HISS run on single Cl-for-O substitution in amorphous-phase InGaZnO4, O site, originally CN = 3 with r(O–Ga) = 1.83, 1.85 Å and r(O–Zn) = 1.96 Å (remark: a learned potential made the glass; not checked against measurements; one site in one model; the ion has left its site, so it's more like an interstitial near a neutral vacancy) finished: (+1/−1) defect level below the bottom of the conduction band = -0.57 eV